formula  symmetry  method  remark  mixing enthalpy with respect to P4/mmm CoNiGa$_2$ and P4/mmm CoNiHg$_2$ [meV per atom]
Co$_2$Ni$_2$Ga$_3$Hg  Fmmm  rev-vdW-DF2  doubtful: it includes the strain energy of another functional's geometry  66.54